At the scalar-relativistic r2SCAN level, an isolated Kr⁰–Tl⁰ atom pair (lowest-lying state found, unrestricted orbitals) shows an expectation value of the total spin-squared operator S² at r = 0.8 Å of 0.77, an expectation value of the total spin-squared operator S² at r = 0.9 Å of 0.76, an expectation value of the total spin-squared operator S² at r = 1 Å of 0.76, an expectation value of the total spin-squared operator S² at r = 1.1 Å of 0.76, an expectation value of the total spin-squared operator S² at r = 1.2 Å of 0.76 and an expectation value of the total spin-squared operator S² at r = 1.3 Å of 0.76. According to HSE06 ΔSCF, an O atom (bonded to 4 Al at 1.86 to 2.07 Å; 2.8 Å from the defect's centre; 3.8 Å into the amorphous Al2O3 from the interface at the N face (000-1) of GaN) at interstitial H (charge -1; 5.0 Å into the amorphous Al2O3 from the interface at the N face (000-1) of GaN) in a stack of Al<sub>2</sub>O<sub>3</sub> on (0001) GaN (remark: atoms' shifts narrowly missed their lab check; one small model of the interface; the glass has partly ordered) has an oxygen 1s binding energy minus its average over the interior of the amorphous Al<sub>2</sub>O<sub>3</sub> lacking the defect of -0.86 eV. According to scalar-relativistic r2SCAN, an isolated pair of neutral F and Ga atoms (lowest electronic state found, positive if the Ga end is positive) has an electric dipole moment μ(r = 1 Å) of -2.55 D, an electric dipole moment μ(r = 1.1 Å) of -1.94 D, an electric dipole moment μ(r = 1.2 Å) of -1.37 D, an electric dipole moment μ(r = 1.3 Å) of -0.80 D, an electric dipole moment μ(r = 1.4 Å) of -0.21 D and an electric dipole moment μ(r = 1.5 Å) of 0.40 D. According to r2SCAN+rVV10//rev-vdW-DF2, dissociation of adsorbed CF into C* and F* on Ir(111) (remark: the same calculation in rev-vdW-DF2 missed its lab check) has an E<sub>TS</sub> − E<sub>IS</sub>, with the adsorbed reactant as initial state of 1.59 eV.